Simulation summary

When Nb2Se (space group P4/nmm) is calculated with r²SCAN+D4, the total magnetic moment per atom is 0.00 μ_B/atom. When Tl2(BH4)Br (space group R3m) is calculated with r²SCAN+rVV10, the total magnetic moment per atom is 0.00 μ_B/atom.